Simulation summary

When the Al2 Cu2 S3 Te1(20$\bar{1}$) surface in C2 is calculated with r2SCAN, the E$_{surf}$ is 0.48 J m⁻². We ran r2SCAN on the (101) surface of ZrNiIr in Imma (no spin) and found that its E$_{surf}$ is 2.33 J m⁻². When the Sb31 Si16 Sn1 Zn16(110) surface in C2 is calculated with r2SCAN, the E$_{surf}$ is 0.65 J m⁻². When the (211) surface of CdAs2 in I4122 is calculated with r2SCAN (remark: perhaps lowered by a distortion), the E$_{surf}$ is 0.52 J m⁻². We ran r2SCAN on the pyrochlore Mn$_{2}$In$_{2}$O$_{7}$(331) surface (remark: may be polar) and found that its E$_{surf}$ is 1.59 J m⁻². We ran r2SCAN on the In2 Ni1 O4(100) surface in Imma and found that its E$_{surf}$ is 1.40 J m⁻². We ran r²SCAN+rVV10 on the Au2 Ga1 Mg1(10$\bar{1}$3) surface in P6$_{3}$/mmc and found that its E$_{surf}$ is 1.23 J m⁻². We ran r2SCAN on the L12 TiPd$_{3}$(211) surface and found that its E$_{surf}$ is 2.02 J m⁻².